r2SCAN meta-GGA run on 4H-silicon carbide, P–Sc defect pair (P_C–Sc_Si), 4H polytype, charge 0, C3v symmetry, atom: the defect's P, with 3 Si and 1 Sc as neighbours finished: maximum eigenvalue of the atom's 3×3 on-site Hessian block (all other atoms frozen) = 24.5 eV/Å², middle eigenvalue of the on-site force-constant matrix with all other atoms held fixed = 24.3 eV/Å², self-force constant along the softest principal axis with the rest of the lattice frozen = 21.7 eV/Å²